AlH(CH3)I(ads) → AlHI(ads) + CH3(ads) on mixed-terminated (Al/Sc) Al3Sc(111); RPBE//rev-vdW-DF2 (remark: this method puts whole depositions too far uphill); reaction energy at infinite separation of the adsorbed species 0.20 eV
amorphous InGaO_x (In/Ga = 3/1), O atom (neighbours In at 2.12 Å (which has 5 O), In at 2.15 Å (6 O), In at 2.31 Å (5 O), In at 2.33 Å (5 O); 2.76 Å from the defect) at an O vacancy holding one H (charge +1; as H on metal; the missing O was bonded to 3 In and 1 Ga; nearest metals In at 2.0 Å, In at 2.2 Å, In at 2.3 Å, Ga at 2.9 Å and In at 3.7 Å); LAK ΔSCF on r2SCAN geometries (remark: not checked against measurements; a learned potential made the glass; without the cell's charged background, about 0.2 eV higher per unit of positive charge); EB(O 1s) − ⟨EB(O 1s, defect-free film)⟩ -0.12 eV
isolated neutral He–Ta diatomic system, lowest state found, V(r)/(Z_1Z_2e²/4πε_0r); scalar-relativistic r2SCAN (remark: not checked against measurements; lacks spin-orbit coupling, which matters here); V(r)/[Z₁Z₂e²/(4πε₀r)] at a separation of 0.6 Å 0.0400; V(r)/[Z₁Z₂e²/(4πε₀r)] at a separation of 0.7 Å 0.0279; V(r)/[Z₁Z₂e²/(4πε₀r)] at a separation of 0.8 Å 0.0198; V(r)/[Z₁Z₂e²/(4πε₀r)] at a separation of 0.9 Å 0.0141; V(r)/[Z₁Z₂e²/(4πε₀r)] at a separation of 1 Å 0.0100; V(r)/[Z₁Z₂e²/(4πε₀r)] at a separation of 1.1 Å 0.00696
W(110) with 3.5 Br per nm² on its terrace, etch step *WBr + *Br → WBr2(g) (the W is an adatom, and takes Br from the terrace), 1.13 nm² cell; rev-vdW-DF2//r2SCAN+rVV10 (remark: not checked against measurements; the open-shell product is less sure); desorption energy of the product molecule 7.17 eV